Q: What does HSEsol give for the (112̄0) SrGa₅ surface [No. 191] (t_film = 11.4 Å) (remark: doubtful)?
A: The near-Fermi-level density of states (DOS, window half-width ≈ 0.2 eV) is 0.386 states/eV per atom.

Task: estimate the DFT-PBEsol result for the (112̄0) Hf₄AuC₂P surface [No. 187] (t_film = 8.3 Å).
Answer: near-Fermi-level density of states (DOS, window half-width ≈ 0.2 eV) 0.321 states/eV per atom

Task: estimate the r²SCAN+D3(BJ) result for Cu₂MoCl₆ [No. 148].
Answer: near-Fermi-level density of states (DOS, window half-width ≈ 0.2 eV) 0.489 states/eV per atom, spin polarization ratio near the Fermi energy 99.95 % and maximum site-projected spin moment 2.035 Bohr magnetons

Task: estimate the DFT-PBEsol result for the (100) TiWCu surface [No. 129] (t_film = 7.8 Å).
Answer: near-Fermi-level density of states (DOS, window half-width ≈ 0.2 eV) 0.960 states/eV per atom

Task: estimate the DFT (LDA) result for PdAu₂Zn₆ [No. 12].
Answer: near-Fermi-level density of states (DOS, window half-width ≈ 0.2 eV) 0.206 states/eV per atom

Q: What does DFT-r2SCAN give for the (010) Sr₆GeN₂ surface [No. 12] (t_film = 10.5 Å)?
A: The near-Fermi-level density of states (DOS, window half-width ≈ 0.2 eV) is 0.494 states/eV per atom.

Q: What does optPBE-vdW give for Ta2MnRu [P4/mmm]?
A: The near-Fermi-level density of states (DOS, window half-width ≈ 0.2 eV) is 0.851 states/eV per atom, the average electron speed at the Fermi level is 3.047 10⁵ m/s and the maximum site-projected spin moment is 0.000 Bohr magnetons.

Task: estimate the DFT-HSE06 result for the (110) Ta₈Ir surface [No. 139] (t_film = 6.8 Å).
Answer: near-Fermi-level density of states (DOS, window half-width ≈ 0.2 eV) 0.708 states/eV per atom

Task: estimate the r²SCAN+D3(BJ) result for LaGeI [No. 164].
Answer: near-Fermi-level density of states (DOS, window half-width ≈ 0.2 eV) 0.314 states/eV per atom

Q: What does DFT-HSE06 give for the (101̄0) CaPtGe surface [No. 189] (t_film = 12.1 Å)?
A: The near-Fermi-level density of states (DOS, window half-width ≈ 0.2 eV) is 0.347 states/eV per atom.

Q: What does DFT-PBEsol give for a (100) film of MgRuGa (about 10 Å thick (on the ordered crystal's own axes), with Zn for the outermost Ga)?
A: The near-Fermi-level density of states (DOS, window half-width ≈ 0.2 eV) is 0.690 states/eV per atom.

Q: What does DFT-HSE06 give for DyNiSb₂ [No. 129]?
A: The near-Fermi-level density of states (DOS, window half-width ≈ 0.2 eV) is 0.422 states/eV per atom, the spin polarization ratio near the Fermi energy is -8.32 % and the maximum site-projected spin moment is 5.057 Bohr magnetons.

Q: What does MS-B86bl give for the (100) surface of YCo2Si2 [I4/mmm] (3.8 Å film)?
A: The near-Fermi-level density of states (DOS, window half-width ≈ 0.2 eV) is 0.882 states/eV per atom.

Task: estimate the r²SCAN+D3(BJ) result for Ag2RhBr6 [P-31m].
Answer: near-Fermi-level density of states (DOS, window half-width ≈ 0.2 eV) 0.943 states/eV per atom

Q: What does DFT-PBEsol give for the (101̄0) NbMn₂ surface [No. 194] (t_film = 4.1 Å)?
A: The near-Fermi-level density of states (DOS, window half-width ≈ 0.2 eV) is 1.426 states/eV per atom, the spin polarization ratio near the Fermi energy is -18.44 % and the maximum site-projected spin moment is 3.036 Bohr magnetons.

Q: What does DFT (LDA) give for the (101̄0) Au₅CuSn₆ surface [No. 162] (t_film = 12.9 Å)?
A: The near-Fermi-level density of states (DOS, window half-width ≈ 0.2 eV) is 0.426 states/eV per atom.

Q: What does r²SCAN+D3(BJ)-ATM give for the (100) surface of TiV5 [Cmmm] (10.8 Å film)?
A: The near-Fermi-level density of states (DOS, window half-width ≈ 0.2 eV) is 1.537 states/eV per atom.

Task: estimate the DFT-r2SCAN result for the (110) Ba₈ZnGa₂ surface [No. 12] (t_film = 11.0 Å).
Answer: near-Fermi-level density of states (DOS, window half-width ≈ 0.2 eV) 1.020 states/eV per atom

Q: What does DFT-r2SCAN give for the (100) surface of BaAg2GaGe [P4/nmm] (6.8 Å film) (remark: doubtful)?
A: The near-Fermi-level density of states (DOS, window half-width ≈ 0.2 eV) is 0.583 states/eV per atom.

Q: What does DFT-HSE06 give for the (100) CrB-type YGe surface [No. 63] (t_film = 6.4 Å)?
A: The near-Fermi-level density of states (DOS, window half-width ≈ 0.2 eV) is 0.875 states/eV per atom.

Task: estimate the DFT-r2SCAN result for the (112̄0) PtCuAl₃ surface [No. 156] (t_film = 4.2 Å).
Answer: near-Fermi-level density of states (DOS, window half-width ≈ 0.2 eV) 0.348 states/eV per atom

Task: estimate the DFT-PBEsol result for the (110) surface of CaIr2Sn2 [P4/nmm] (8.7 Å film).
Answer: near-Fermi-level density of states (DOS, window half-width ≈ 0.2 eV) 0.568 states/eV per atom

Task: estimate the r²SCAN+rVV10 result for the (010) surface of Sc3RhCo2Ge3 [Amm2] (11.0 Å film).
Answer: near-Fermi-level density of states (DOS, window half-width ≈ 0.2 eV) 0.755 states/eV per atom

Task: estimate the DFT-PBEsol result for the (100) HfTaC₂ surface [No. 129] (t_film = 8.0 Å).
Answer: near-Fermi-level density of states (DOS, window half-width ≈ 0.2 eV) 0.320 states/eV per atom